DFT results

## Ga7P6As (R3m), Ge substituting for Ga (site 6 of 7), 1 in 21
r2SCAN+rVV10 results
remark: doubtful
net spin magnetization integrated over the cell: 0.250 μ_B
max. atomic spin moment m<sub>s</sub>: 0.039 μ_B

## monoclinic PbCd<sub>5</sub>S<sub>6</sub> (Pm, #6), V<sub>Cd</sub><sup>×</sup> (site 3 of 5), 24-atom host supercell, chemical potentials taken from the elemental phases
PET-OMat-S (machine-learned potential) results
E<sub>form</sub>: 3.04 eV

## HfTi2C3 (I4/mmm), (110) surface, 13.3 Å film
DFT-LDA results
N(E) within ~0.2 eV of E<sub>F</sub>: 0.151 states/eV per atom

## tetragonal OsAl<sub>2</sub>B<sub>2</sub> (P4/mbm, #127)
DFT (PBEsol) results
enthalpy of formation: -0.25 eV/atom

## TaV2Ge6 (C222)
r2SCAN meta-GGA results
V/N: 15.0 Å3/atom

## monoclinic CaY<sub>2</sub>Se<sub>4</sub> (P2/m, #10)
r2SCAN meta-GGA results
a: 7.046 Å
unit cell dimension b: 4.134 Å
unit-cell parameter c: 7.184 Å

## orthorhombic ThIr<sub>2</sub>Ge<sub>2</sub> (Cmme, #67), As<sub>Ge</sub> (5-fold site), 1 out of 12
MACE-MPA-0 (machine-learned potential) results
ΔE<sub>sub</sub>: 0.06 eV

## tetragonal LaMo<sub>2</sub>Si<sub>2</sub>C (P4/mmm, #123), Ge<sub>Si</sub>, 1 out of 8
DFT (PBEsol) results
N(E) within ~0.4 eV of E<sub>F</sub>: 0.513 states/eV per atom